| Crystal | Symmetry | Functional | DOS(EF) [per eV per atom] |
|---|---|---|---|
| Zn2Ga3 | P-3m1 | r2SCAN meta-GGA | 0.32 |
| SrHfNi10 | Pmmm | r2SCAN meta-GGA | 0.76 |
| GaCr2O6 | P42/mnm | r2SCAN+U | 0.31 |
| FeB-type HfSi | No. 62 | r2SCAN meta-GGA | 0.19 |
| Sc3Mg | No. 71 | r2SCAN meta-GGA | 0.94 |
| Fr2CrAs2 | Ibam | r2SCAN+rVV10 | 0.67 |
| LaRhGa | No. 62 | r2SCAN meta-GGA | 0.51 |
| Sc4Hf2C3S3 | No. 15 | r2SCAN meta-GGA | 0.28 |